DFT results

r2SCAN predicts that CaPd9Sn2 (space group P4/mmm, tetragonal) has an average volume of calcium atoms by Bader partitioning of 11.4 Å^3, an average volume of palladium atoms by Bader partitioning of 17.2 Å^3 and an average volume of tin atoms by Bader partitioning of 15.4 Å^3.